DFT results

1. ZnSiSe (Pmn21): DFT (r2SCAN) E_form -0.5 eV atom⁻¹
2. SmBe2Si2 (I4/mmm, tetragonal): DFT (r2SCAN) E_form -0.4 eV atom⁻¹
3. (As2H4)(H2S)6(As4S4)4 (P-1): a fit to the RPA's screening (on r2SCAN's bands) range-separation parameter μ 1.19 Å⁻¹
4. Ti3Ta4Ni19Te2 (P-4m2): DFT (r2SCAN) ρ 9.77 g cm⁻³, E_hull (compound itself excluded from the hull) 53 meV/atom, cohesive energy E_c 5.33 eV atom⁻¹, electronic DOS g(E_F) 0.43 per eV per atom